| crystal | symmetry | case | theory | remark | result | measured |
|---|---|---|---|---|---|---|
| ordered Cd0.75Zn0.25Se | P3m1 | - | DFT (PBEsol) | - | formation enthalpy -0.56 eV per atom | - |
| 1T-tantalum disulphide | - | under 4 GPa | PBE+D3(BJ) | - | lattice constant a 3.282 Å; lattice constant c 5.561 Å; theoretical density 7.844 g/cm³; average distance from each atom to its closest neighbor 2.451 Å; shortest bond length from S to its first coordination sphere 2.451 Å; longest S–X distance (X = first-shell neighbor) 2.451 Å | TaS2 (1T, P-3m1) at ambient pressure: a = 3.35, c = 5.9 Å; TaS2 (1s, P-3m1) at ambient pressure: density 7.1 g/cm³ (pycnometry) |
| Mo3S4Se2 | - | 2D sheet, biaxial strain ε_∥ = -0.5% | r2SCAN meta-GGA | doubtful | valence band maximum below the vacuum level 6.21 eV | - |
| ordered Hf0.5Zr0.5O2 | Cmmm | [100], [010] shear strain component = +6.75% | DFT (PBE) | - | average distance from each atom to its closest neighbor 2.101 Å; shortest bond length from Hf to its first coordination sphere 2.099 Å; longest Hf–X distance (X = first-shell neighbor) 2.101 Å | - |